Task: estimate the MS2 result for HfCu2MgO4 in No. 187 (remark: doubtful: it includes the strain energy of another functional's geometry).
Answer: ΔHf -1.8 eV per atom

Q: What does DFT (PBEsol) give for Ga3InCdMgO8 in No. 160 (remark: doubtful)?
A: The harmonic mean of the directional hole effective masses is 3.485 m₀.